DFT results

Formula & Symmetry & Theory & Mean formation energy of a set of vacancies [eV] \\
\hline
Ba2RhCu & P63/mmc & r²SCAN+rVV10 & 1.44 \\
PtFeSb$_4$ & P2/m & DFT (r2SCAN) & 2.15 \\
Mo$_2$Ti$_3$Si$_3$ & Amm2 & DFT (r2SCAN) & 2.32 \\
La2InSi2 & Pbam & DFT (r2SCAN) & 1.47 \\
Rh$_2$NiSr$_2$ & Cmce & DFT (r2SCAN) & 1.39 \\
Hf2FeGe2 & C2/m & DFT (r2SCAN) & 1.28 \\
Re3Fe13 & Amm2 & DFT (r2SCAN) & 2.10 \\
Ga$_5$Co$_6$Ge & Cmmm & DFT (r2SCAN) & 0.34 \\
SrCu2Sb2 & P4/nmm & DFT (r2SCAN) & 0.44 \\
Ga$_2$NiY & Cmcm & DFT (r2SCAN) & 1.80 \\
FeV$_6$Si & Pm$\bar{3}$ & DFT (r2SCAN) & 2.90 \\
Ni$_6$Fe$_3$Mn & P2$_1$/m & DFT (r2SCAN) & 1.72 \\
ZnMg$_2$Li & Fm$\bar{3}$m & DFT (r2SCAN) & 0.60 \\
Fe$_2$W$_3$Si$_3$ & P6$_3$/mcm & DFT (r2SCAN) & 1.65 \\
Al$_2$Pd & Fm$\bar{3}$m & DFT (r2SCAN) & 1.71 \\
Mn5Co3 & P4/mmm & DFT (r2SCAN) & 1.76 \\